Computed values

According to PBEsol+DMFT at 600 K, paramagnetic, Li6FeCl8 (space group #225) has a max. local √⟨m_z²⟩ (DMFT) of 3.88 μB, a largest PM-state long-lived site magnetic moment along one axis calculated with DMFT of 3.9 μB and an Eg (DMFT, paramagnetic) of 4.2 eV.
At the PBEsol+DMFT at 600 K, paramagnetic level, Tl3FeCl5 (space group #97) shows a max. local √⟨m_z²⟩ (DMFT) of 3.87 μB, a largest PM-state long-lived site magnetic moment along one axis calculated with DMFT of 3.8 μB and an Eg (DMFT, paramagnetic) of 2.4 eV.
At the PBEsol+DMFT at 600 K, paramagnetic level, quadruple perovskite LaMn3Cr4O12 shows a max. local √⟨m_z²⟩ (DMFT) of 4.01 μB, a largest PM-state long-lived site magnetic moment along one axis calculated with DMFT of 3.9 μB and an Eg (DMFT, paramagnetic) of 2.3 eV.
According to PBEsol+DMFT at 600 K, paramagnetic, Li2CrCl4 (space group #12) has a max. local √⟨m_z²⟩ (DMFT) of 4.00 μB, a largest PM-state long-lived site magnetic moment along one axis calculated with DMFT of 3.9 μB and an Eg (DMFT, paramagnetic) of 1.9 eV.